First-principles data

triclinic C2H2CuN3 (space group P-1, no. 2) was studied in r2SCAN+rVV10, where its convex hull distance ΔE_hull equals 212 meV per atom, its energy of cohesion equals 4.76 eV per atom and its ρ equals 2.73 g/cm3.
Within r2SCAN, cubic InIr4Sb12 (space group Im-3, no. 204) is found to have a formation energy per atom of -0.3 eV per atom.
rhombohedral PbCd3C4O12 (space group R32, no. 155) was studied in HSE06, where its computed band gap E_g equals 5.2 eV.
Within r2SCAN, orthorhombic Ni3Y4Si (space group Pmm2, no. 25) is found to have a real part of the dielectric function at 633 nm of -4.5 and an imaginary relative permittivity (2nk) at 633 nm of 19.
tetragonal Bi4Rh4Nb3Li (space group I-42m, no. 121) was studied in r2SCAN, where its CBM effective mass equals 0.52 m0.
rhombohedral Pu3NpRb4S8 (space group R-3m, no. 166) was studied in r2SCAN+rVV10, where its atomic volume equals 28 Å³ per atom.
Within r2SCAN+U, Rb4K2Fe2O5 (space group C2/m) is found to have a VB1–VB2 splitting in the spin channel of the VBM of 0.00 eV.
Ba10N5ICl4 (space group R-3m) was studied in r2SCAN+rVV10, where its energy offset between the first and second valence bands equals 0.00 eV.
trigonal Al2EuSi2 (space group P-3m1, no. 164) was studied in r2SCAN, where its 11 component of the elastic stiffness tensor in Voigt notation equals 141 GPa, its 12 component of the elastic stiffness tensor in Voigt notation equals 42.9 GPa, its 13 component of the elastic stiffness tensor in Voigt notation equals 31.7 GPa, its 33 component of the elastic stiffness tensor in Voigt notation equals 102 GPa, its 44 component of the elastic stiffness tensor in Voigt notation equals 44.8 GPa and its 14 component of the elastic stiffness tensor in Voigt notation equals 11.6 GPa.
monoclinic SnCrZnF6 (space group Cc, no. 9) was studied in r2SCAN+U, where its Sn 5p PDOS per atom integrated over occupied states equals 0.8, its normalized first moment of the occupied Sn 5p projected density of states about the VBM equals -5.17 eV, its F 2p PDOS per atom integrated over occupied states equals 5.7 and its normalized first moment of the occupied F 2p projected density of states about the VBM equals -5.57 eV.
FeSiO3 orthopyroxene was studied in r2SCAN+U, where its Bader partial charge averaged over Fe sites equals 1.51 e, its Bader partial charge averaged over Si sites equals 3.32 e and its Bader partial charge averaged over O sites equals -1.61 e.
Within r2SCAN, LiLu(CO3)2 (space group R-3) is found to have an abs(C_Q) for Lu of 706 MHz, a highest Lu NQR frequency of 151 MHz, an EFG V_zz (C) of 3.07 ×10²¹ V/m², a quadrupole asymmetry parameter for carbon of 0.00, an EFG V_zz (O) of 12.2 ×10²¹ V/m² and a quadrupole asymmetry parameter for oxygen of 0.92.
Within r2SCAN+rVV10, monoclinic C10H8CoN14 (space group C2/c, no. 15) is found to have an average atomic basin volume of cobalt from Bader analysis of 8.8 Å3, an average atomic basin volume of carbon from Bader analysis of 7.8 Å3, an average atomic basin volume of nitrogen from Bader analysis of 16.1 Å3 and an average atomic basin volume of hydrogen from Bader analysis of 4.6 Å3.
Within r2SCAN, monoclinic Hf6As2S (space group C2/m, no. 12) is found to have an imaginary part of the dielectric constant due to interband transitions at 0.5 eV of 47, an imaginary part of the dielectric constant due to interband transitions at 0.75 eV of 41, an imaginary part of the dielectric constant due to interband transitions at 1 eV of 32, an imaginary part of the dielectric constant due to interband transitions at 1.25 eV of 28, an imaginary part of the dielectric constant due to interband transitions at 1.5 eV of 24 and an imaginary part of the dielectric constant due to interband transitions at 2 eV of 20.
Within r2SCAN, orthorhombic CaBaGe3 (space group Cmcm, no. 63) is found to have an imaginary part of the dielectric constant due to interband transitions at 3 eV of 12 and an imaginary part of the dielectric constant due to interband transitions at 5 eV of 6.9.
Pr2Pd2Cd (space group P4/mbm) was studied in r2SCAN, where its L* value equals 77, its redness (a*) equals -4, its CIELAB b* equals 5 and its C* value in CIELAB color space equals 6.